Computed values

non-crystalline In–Ga–Zn oxide with [In]:[Ga]:[Zn] = 3:1:2, In atom (bonded to 4 O and 1 H; to 5 O without the defect; 2.16 Å from the defect) at an O vacancy holding one H (charge -1; as H on metal; the missing O was bonded to 3 In; nearest metals In at 1.9 Å, In at 2.2 Å, In at 2.2 Å, Zn at 3.5 Å and Zn at 3.5 Å) by LAK on r2SCAN geometries (remark: such values missed their lab check, which had only other elements; a learned potential made the glass; it may ionize in a larger cell; metals trap two of the electrons, and in HSE06 such forms are almost never as stable as charge +1; includes a lasting rearrangement of the glass; the sign means little, as η is near 1) => quadrupole coupling C_Q of ¹¹⁵In -146 MHz
corundum-type Ga2O3, As-for-Ga substitution (As_{Ga}), q = +2 by HSE06 (partly with r2SCAN force constants) + T-matrix (remark: not checked against measurements; the defect's scattering is probably a little low; a charged defect's resonance can depend on the cell's size) => lowest resonant phonon-scattering frequency (sharp or broad, from the scattering phase shifts) 4.1 THz
the reaction Si3H8* → SiH3SiHSiH3* + H* on Ru/Si-terminated CsCl-type RuSi(110) precovered with 7.2 Cl per nm², 0.97 nm² cell by rev-vdW-DF2 (remark: this method missed its lab check on clean surfaces' barriers; the barrier may be too high, as the path starts above the reactants' lowest state; the surface itself rearranges; the clean surface was searched harder than the layer) => energy of the transition state less that on the clean surface, both relative to the gas 1.95 eV
Cu [Fm-3m], pair of substitutional nickel (replacing copper) and interstitial nitrogen atoms, separated by 3.14 Å, 3 host atoms adjacent to both, 6 Cu around N, 108-site supercell by r2SCAN (remark: not checked against measurements) => binding energy (positive if they attract) -0.066 eV
the gas-phase dissociation LaH(OiPr)2⁺ (rearranged) → La(OiPr)2 + H⁺ by ωB97M-V//ωB97X-D3(BJ) (remark: not checked against measurements) => dissociation energy at 0 K 9.58 eV
Zn_5 cluster on 1L-WS2, most stable 3D or vertical isomer by r2SCAN+rVV10 => shortest Zn-Zn distance within the cluster 2.55 Å, shortest distance to a surface S atom 3.12 Å, net Bader charge on the cluster 0.27 e, net Hirshfeld spin moment on the cluster 0.0 μB, adhesion energy against the free cluster frozen in this shape (positive if bound) 0.76 eV
polar orthorhombic Hf0.5Zr0.5O2 (space group 29) with cation-site Mg at 6.25% and compensating O vacancies on 3.12% of the O sublattice, film orientation (001), biaxial strain +2%, one Hf15Zr15Mg2O62 SQS, switching path: uniform, polar ↔ spacer layer swap by r2SCAN (remark: the same calculation in r2SCAN+rVV10 missed its lab check; real films switch at far lower fields) => intrinsic coercive field from the path's steepest slope (forward) 24.9 MV/cm, intrinsic coercive field from the path's steepest slope (backward) 21.1 MV/cm
interstitial H near the interface of orthorhombic Hf0.5Zr0.5O2(100) on amorphous SiO2, 2.3 Å into the orthorhombic Hf0.5Zr0.5O2 from interface 1, bonded to 1 O at charge +1, bonded to 1 Si at charge -1 by TASK (remark: one site in one model; shallow levels aren't counted; its depth differs with its charge) => stable charge with the Fermi level at the VBM of orthorhombic Hf0.5Zr0.5O2 1 e, stable charge with the Fermi level at the CBM of orthorhombic Hf0.5Zr0.5O2 -1 e
Si(100)-(2×1), with one H on each dimer atom, band of the Si-N stretch of N bonded to two C and Si (mixed with the N-C stretch of CH3 bonded to N; N-C stretch of CH2 bonded to C and N; one mode per cell) at the reacting site after the step Si-H* + Hf(NEtMe)4 → Si-NEtMe* + HfH(NEtMe)3, 1.2 nm² cell by PBEsol (remark: the product may have lower forms) => harmonic wavenumber 668 cm-1
tetragonal (P4mm) BaTiO3(001) sandwiched between short-circuited Pt(001) electrodes, 17 cation layers with TiO2 termination, fcc Pt coherently strained to the film in-plane, ideal abrupt interfaces, single domain, full Hf substitution of the outermost cation plane at the top interface, polarization directed away from the bottom interface by LDA on r2SCAN+rVV10 geometries (remark: the same calculation in HSE06 missed its lab check; a band edge may be pinned at the Fermi level) => electron barrier (interface that the polarization points away from) 0.22 eV, electron barrier (interface that the polarization points toward) 0.36 eV, hole barrier (interface that the polarization points away from) 1.56 eV, hole barrier (interface that the polarization points toward) 1.42 eV
amorphous In-Zn-O with In:Zn = 2:1, O atom (of a hydroxyl; neighbours Zn at 2.03 Å (which has 5 O), Zn at 2.05 Å (4 O), Zn at 2.18 Å (6 O); H at 0.971 Å; 0.97 Å from the defect) at interstitial H (charge -1; as a hydroxyl; nearest metals Zn at 2.4 Å, Zn at 2.5 Å, Zn at 2.5 Å, Zn at 2.6 Å and In at 3.0 Å) by HSE06 on r2SCAN geometries (remark: such values missed their lab check; a learned potential made the glass; it may ionize in a larger cell; metals trap two of the electrons, and in HSE06 such forms are almost never as stable as charge +1) => quadrupole coupling C_Q of ¹⁷O -5.80 MHz, field-gradient asymmetry η 0.54
BeCu [Pm-3m], under [110] uniaxial tensile stress by r2SCAN (remark: past the first instability in r2SCAN) => volume change (at 7.5% tensile strain) 4.4 %, volume change (at 10% tensile strain) 6.1 %, volume change (at 12.5% tensile strain) 8.0 %, volume change (at 15% tensile strain) 9.9 %, volume change (at 17.5% tensile strain) 11.9 %, volume change (at 20% tensile strain) 13.9 %
zinc blende BeO with Mg on 8.33% of the cation sites, stress-free, one quasi-random Be44Mg4O48 cell by LDA (remark: not checked against measurements) => lattice constant a 3.825 Å
zircon-type ZrSiO4, F–H complex (F_{O}–H_{i}), charge +1, spin 1/2, about C1 symmetry, nucleus: O with 1 Si at 1.61 Å and 2 Zr at 2.20 to 2.23 Å, 2.2 Å from the atom with the most spin by HSE06 (remark: this charge is never the stable one; the sign means little, as η is near 1) => quadrupole coupling eQVzz/h of ¹⁷O 2.83 MHz, field-gradient asymmetry η 0.91
4H-SiC, As-for-Si substitution complexed with a vanadium-for-Si substitution, 4H polytype, charge +1, spin 1/2, on the hexagonal site of Si and the quasi-cubic site of Si, about Cs symmetry, nucleus: Si with 4 C at 1.86 to 1.89 Å, 3.11 Å from the atom with the most spin, mean of 2 alike by HSE06 => net spin on the atom (in its Voronoi cell) 0.008 electrons, net s spin on the atom (in its PAW sphere) 0.003 electrons, net p spin on the atom (in its PAW sphere) 0.005 electrons, net d spin on the atom (in its PAW sphere) -0.001 electrons
amorphous Ga-Zn oxide (Ga:Zn = 5:1), H atom (neighbours Ga at 1.62 Å (which has 3 O), Ga at 1.75 Å (4 O); nearest O at 2.46 and 2.52 Å; H at 2.13 Å) at an O vacancy holding two H (charge 0; as two H on metals; the missing O was bonded to 3 Ga; nearest metals Ga at 1.7 Å, Ga at 1.9 Å, Ga at 2.3 Å, Ga at 3.3 Å and Ga at 3.4 Å) by LAK on r2SCAN geometries (remark: such values missed their lab check, which had only other elements; a learned potential made the glass) => quadrupole coupling C_Q of ²H 0.089 MHz, field-gradient asymmetry η 0.35